Simulation summary

[the study of a defect in DD-RSH-CAM (with r2SCAN's lattice and size correction)] Li5Cd2GaGe2O10 (P21), interstitial H: DD-RSH-CAM formation energy of H_i⁺ at the VBM referenced to H2 gas = -3.43 eV
[the study of a defect in DD-RSH-CAM (with r2SCAN+rVV10's lattice and size correction)] RbCdBO3 (P213), interstitial H: DD-RSH-CAM formation energy of H_i⁺ at the VBM referenced to H2 gas = -2.64 eV
[the study of a defect in DD-RSH-CAM (with r2SCAN+rVV10's lattice and size correction)] aluminum antimonate (Pna21), H interstitial defect (H_i): DD-RSH-CAM formation energy of H_i⁺ at the VBM referenced to H2 gas = -3.57 eV
[the study of a defect in DD-RSH-CAM (with r2SCAN+rVV10's lattice and size correction)] InSb3O6(PO4)2 (P1), interstitial H: DD-RSH-CAM formation energy of H_i⁺ at the VBM referenced to H2 gas = -4.05 eV
[the study of a defect in DD-RSH-CAM (with r2SCAN's lattice and size correction)] Sb2O(SO4)(TeO3) (P-1), H interstitial defect (H_i): DD-RSH-CAM formation energy of H_i⁺ at the VBM referenced to H2 gas = -2.65 eV
[the study of a defect in DD-RSH-CAM (with r2SCAN+rVV10's lattice and size correction)] Bi3InS6 (R3m), interstitial H: DD-RSH-CAM formation energy of H_i⁺ at the VBM referenced to H2 gas = -0.10 eV
[the study of a defect in DD-RSH-CAM (with r2SCAN+rVV10's lattice and size correction)] Ca2GaSbO6 (R3), H interstitial defect (H_i): DD-RSH-CAM formation energy of H_i⁺ at the VBM referenced to H2 gas = -3.66 eV
[the study of a defect in DD-RSH-CAM (with r2SCAN+rVV10's lattice and size correction)] antimony thiophosphate (P-1), H interstitial defect (H_i): DD-RSH-CAM formation energy of H_i⁺ at the VBM referenced to H2 gas = -0.57 eV
[the study of a defect in DD-RSH-CAM (with r2SCAN+rVV10's lattice and size correction)] Li2Sn3O7 (C2), H interstitial defect (H_i): DD-RSH-CAM formation energy of H_i⁺ at the VBM referenced to H2 gas = -4.06 eV
[the study of a defect in DD-RSH-CAM (with r2SCAN+rVV10's lattice and size correction)] rutile SnO2 (P42/mnm), interstitial H: DD-RSH-CAM formation energy of H_i⁺ at the VBM referenced to H2 gas = -3.10 eV